Computed values

At the r2SCAN level, La3PdAu3 (space group Imm2) shows a density of states at the Fermi level with spin-orbit coupling of 0.73 per eV per atom. According to r2SCAN, Fe<sub>5</sub>Co<sub>2</sub> (space group I4/mmm) has a distance between the nearest iron and cobalt atoms of 2.45 Å and a shortest Fe–Fe distance of 2.46 Å. According to r2SCAN, WPt6In (space group P4/mmm) has an In 5p orbital occupancy per atom of 2.2 and a mean energy of the filled indium 5p states measured from the Fermi level of -5.06 eV. According to r2SCAN, Sc2NbRu5Si2 (space group P4/mbm) has an absorptive part of the interband relative permittivity at 0.5 eV of 16, an absorptive part of the interband relative permittivity at 0.75 eV of 11, an absorptive part of the interband relative permittivity at 1 eV of 16, an absorptive part of the interband relative permittivity at 1.25 eV of 15, an absorptive part of the interband relative permittivity at 1.5 eV of 19 and an absorptive part of the interband relative permittivity at 2 eV of 22.